DFT results

IrO2 (#136), tantalum impurity atoms dissolved, element-rich limits at μ_i = μ_i(pure element) or where a vacancy formation energy reaches zero, other compounds neglected; optB86b-vdW on r²SCAN geometries (remark: the same calculation in r2SCAN missed its lab check; this route is in doubt); activation energy for Ir-vacancy-mediated diffusion at equilibrium under Ir-rich conditions, referenced to the most stable site: 7.28 eV; equilibrium E_a for Ir-vacancy-assisted diffusion from the ground-state site, O-rich: 4.45 eV